Simulation summary

- BaAg2O2 (I41/amd), (2 1 1) face: r²SCAN (remark: perhaps lowered by a distortion) surface energy per unit area 0.74 J/m²
- Sc4Pt7Si2 (Pbam), (101) surface: r²SCAN surface energy per unit area 1.84 J/m²
- TiSnSb (Fddd), (0 1 0) face: GGA-PBEsol surface energy per unit area 1.12 J/m²
- Hf6FeGa2 (P-62m), (11-21) face: r²SCAN surface energy per unit area 1.93 J/m²
- LaAu3In4 (P4/mmm), (1 0 0) face: r²SCAN surface energy per unit area 0.82 J/m²
- Ti4MoCo (Amm2), (1 0 1) face: r²SCAN surface energy per unit area 2.25 J/m²
- Hg2BeTe3 (Cmc21), (310) surface: r²SCAN surface energy per unit area 0.18 J/m²
- CsLiSO3·2H2O (Cm), (100) surface: r2SCAN+rVV10 surface energy per unit area 0.37 J/m²
- TaCo2Al5 (I4/mmm), (1 0 1) face, without spin polarization: r²SCAN surface energy per unit area 2.33 J/m²
- V3C (Cmcm), (021) surface: r²SCAN surface energy per unit area 2.81 J/m²
- HgSbP (I212121), (112) surface: r²SCAN (remark: perhaps lowered by a distortion) surface energy per unit area 0.33 J/m²
- Ca2Al3Si (R-3m), (10-17) face: r²SCAN surface energy per unit area 0.90 J/m²
- HfTiRu2 (Fm-3m), (211) surface: r²SCAN surface energy per unit area 2.81 J/m²
- Zr4AlC3 (P63/mmc), (10-11) face: r²SCAN surface energy per unit area 2.10 J/m²
- Ag3Au3In (P63/m), (12-30) face: r²SCAN surface energy per unit area 0.82 J/m²
- half-Heusler LiMgSb, (2 1 1) face: r²SCAN surface energy per unit area 0.71 J/m²